Simulation summary

TASK on r2SCAN geometries run on R3m InGaZnO4 with Ta substituted for 4% of the In atoms (4.9×10²⁰ cm⁻³), gallium and zinc occupying different crystal layers, neutral dopant superlattice, r2SCAN cell parameters of the undoped host, SOC excluded (remark: not checked against measurements; the mass is rough, as the band is strongly mixed) finished: band velocity renormalization v/v_undoped at the Fermi surface (corrected for Brillouin-zone folding) = 0.70
LAK on r2SCAN geometries run on AlP (F-43m) with S on 6.25% of the P sites (1.5×10²¹ cm⁻³), periodic array of neutral dopants, at the undoped r2SCAN lattice, no spin-orbit coupling (remark: not checked against measurements) finished: band velocity renormalization v/v_undoped at the Fermi surface (corrected for Brillouin-zone folding) = 1.01, Fermi-surface spectral weight of the unfolded band = 95 %, sulfur admixture in the band at the Fermi energy = 4.1 %, fraction of the band on the replaced host atom prior to doping, at the Fermi surface = 2.6 %
LAK on r2SCAN geometries run on AlN (space group P63mc) doped with 1.3×10²¹ cm⁻³ Ga (2.78% of the Al sublattice), periodic charge-neutral doping, pristine r2SCAN lattice constants, SOC not included (remark: not checked against measurements) finished: CB velocity ratio (doped/undoped, corrected for zone folding, at the EF expected for 1 e⁻ per dopant) = 0.99, unfolded conduction band (CB) weight at the Fermi level for an electron density equal to the dopant density = 96 %, Ga character of the conduction band at the Fermi level corresponding to one electron per dopant = 6.1 %, CB weight on replaced host atom (undoped, at EF for n = N_dopant) = 1.9 %
TASK on r2SCAN geometries run on heavily magnesium-doped BAs (F-43m, 1.1×10²¹ dopant atoms/cm³ on 3.12% of the boron sites), periodic charge-neutral doping, pristine r2SCAN lattice constants, SOC not included (remark: not checked against measurements; the mass is rough, as the band is strongly mixed) finished: band velocity renormalization v/v_undoped at the Fermi surface (corrected for Brillouin-zone folding) = 0.87
LAK on r2SCAN geometries run on R3m InGaZnO4 with Ti substituted for 4% of the In atoms (4.9×10²⁰ cm⁻³), gallium and zinc occupying different crystal layers, neutral dopant superlattice, r2SCAN cell parameters of the undoped host, SOC excluded (remark: not checked against measurements; the mass is rough, as the band is strongly mixed) finished: band velocity renormalization v/v_undoped at the Fermi surface (corrected for Brillouin-zone folding) = 0.71
r²SCAN run on hafnium-doped P6₃mc GaN with 1.39% substitution on the gallium sublattice (6.1×10²⁰ dopant atoms/cm³), periodic charge-neutral doping, pristine r2SCAN lattice constants, SOC not included (remark: not checked against measurements) finished: band velocity renormalization v/v_undoped at the Fermi surface (corrected for Brillouin-zone folding) = 0.99, Fermi-surface spectral weight of the unfolded band = 98 %, hafnium admixture in the band at the Fermi energy = 0.7 %, fraction of the band on the replaced host atom prior to doping, at the Fermi surface = 0.5 %
TASK on r2SCAN geometries run on cubic BN (F-43m) containing 1.3×10²¹ cm⁻³ substitutional Sn on B sites (1.56% site fraction), periodic charge-neutral doping, pristine r2SCAN lattice constants, SOC not included (remark: not checked against measurements) finished: band velocity renormalization v/v_undoped at the Fermi surface (corrected for Brillouin-zone folding) = 0.95, Fermi-surface spectral weight of the unfolded band = 95 %, tin admixture in the band at the Fermi energy = 7.7 %, fraction of the band on the replaced host atom prior to doping, at the Fermi surface = 0.9 %
LAK on r2SCAN geometries run on B-doped InAs (F-43m, 2.8×10²⁰ cm⁻³, 1.56% of In sites substituted), neutral dopants in a periodic supercell, lattice constants fixed at the undoped r2SCAN+rVV10 values, without SOC (remark: not checked against measurements) finished: CB velocity ratio (doped/undoped, corrected for zone folding, at the EF expected for 1 e⁻ per dopant) = 0.98, unfolded conduction band (CB) weight at the Fermi level for an electron density equal to the dopant density = 89 %, B character of the conduction band at the Fermi level corresponding to one electron per dopant = 2.8 %, CB weight on replaced host atom (undoped, at EF for n = N_dopant) = 0.9 %
TASK on r2SCAN geometries run on Sn-doped InSb (F-43m, 9.0×10²⁰ cm⁻³, 6.25% of In sites substituted), neutral dopants in a periodic supercell, lattice constants fixed at the undoped r2SCAN+rVV10 values, without SOC (remark: not checked against measurements; the mass is rough, as the band is strongly mixed) finished: band velocity renormalization v/v_undoped at the Fermi surface (corrected for Brillouin-zone folding) = 0.98
TASK on r2SCAN geometries run on heavily zinc-doped GaP (F-43m, 1.5×10²¹ dopant atoms/cm³ on 6.25% of the gallium sites), periodic charge-neutral doping, pristine r2SCAN lattice constants, SOC not included (remark: not checked against measurements) finished: band velocity renormalization v/v_undoped at the Fermi surface (corrected for Brillouin-zone folding) = 0.98, Fermi-surface spectral weight of the unfolded band = 86 %, zinc admixture in the band at the Fermi energy = 5.1 %, fraction of the band on the replaced host atom prior to doping, at the Fermi surface = 1.7 %
r²SCAN run on lead-doped 3C-SiC (F-43m) with [Pb_Si] = 7.6×10²⁰ cm⁻³ (1.56% of that sublattice), periodic charge-neutral doping, pristine r2SCAN lattice constants, SOC not included (remark: not checked against measurements) finished: CB velocity ratio (doped/undoped, corrected for zone folding, at the EF expected for 1 e⁻ per dopant) = 0.99, unfolded conduction band (CB) weight at the Fermi level for an electron density equal to the dopant density = 98 %, Pb character of the conduction band at the Fermi level corresponding to one electron per dopant = 1.3 %, CB weight on replaced host atom (undoped, at EF for n = N_dopant) = 1.1 %
r²SCAN run on Te-doped BAs (F-43m, 5.7×10²⁰ cm⁻³, 1.56% of As sites substituted), periodic charge-neutral doping, pristine r2SCAN lattice constants, SOC not included (remark: not checked against measurements) finished: band velocity renormalization v/v_undoped at the Fermi surface (corrected for Brillouin-zone folding) = 0.99, Fermi-surface spectral weight of the unfolded band = 96 %, tellurium admixture in the band at the Fermi energy = 4.6 %, fraction of the band on the replaced host atom prior to doping, at the Fermi surface = 0.9 %
LAK on r2SCAN geometries run on P63mc 4H-SiC with 6.25% Be occupancy of the C sublattice (3.0×10²¹ cm⁻³), neutral dopants periodically arranged on quasi-cubic sites (4 Si neighbors, symmetry 3m), undoped lattice constants from r2SCAN, SOC omitted (remark: not checked against measurements; another form is close in energy, and other methods may prefer it) finished: band velocity relative to the undoped band's, corrected for the dopant array's band folding, valence band, at the level one hole per dopant would reach = 0.79, retained unfolding weight (valence band, at the level for 1 hole per dopant) = 61 %, Be site projection of the valence band at the Fermi level of one hole per dopant = 0.5 %, undoped valence-band weight on the to-be-substituted atom at EF for a hole density equal to the dopant density = 4.3 %
LAK on r2SCAN geometries run on Se-doped In2O3 (Ia-3, 4.17% of O sites substituted, 1.9×10²¹ cm⁻³), periodic charge-neutral doping, pristine r2SCAN lattice constants, SOC not included (remark: not checked against measurements) finished: CB velocity ratio (doped/undoped, corrected for zone folding, at the EF expected for 1 e⁻ per dopant) = 0.99, unfolded conduction band (CB) weight at the Fermi level for an electron density equal to the dopant density = 92 %, Se character of the conduction band at the Fermi level corresponding to one electron per dopant = 3.0 %, CB weight on replaced host atom (undoped, at EF for n = N_dopant) = 1.9 %
TASK on r2SCAN geometries run on InAlP2 (space group P-4m2) in which Si replaces 6.25% of the In atoms (6.8×10²⁰ cm⁻³), long-range-ordered alloy, regularly spaced neutral dopants, constrained to the pristine r2SCAN cell, no SO coupling (remark: not checked against measurements; the band is ill-defined at some k-points) finished: band velocity renormalization v/v_undoped at the Fermi surface (corrected for Brillouin-zone folding) = 0.94, Fermi-surface spectral weight of the unfolded band = 84 %, silicon admixture in the band at the Fermi energy = 8.0 %, fraction of the band on the replaced host atom prior to doping, at the Fermi surface = 2.7 %
LAK on r2SCAN geometries run on Ia-3 phase of In2O3 with chlorine incorporated at 1.04% of its oxygen sites (4.8×10²⁰ dopants per cm³), periodic charge-neutral doping, pristine r2SCAN lattice constants, SOC not included (remark: not checked against measurements) finished: band velocity renormalization v/v_undoped at the Fermi surface (corrected for Brillouin-zone folding) = 1, Fermi-surface spectral weight of the unfolded band = 99 %, chlorine admixture in the band at the Fermi energy = 0.4 %, fraction of the band on the replaced host atom prior to doping, at the Fermi surface = 0.4 %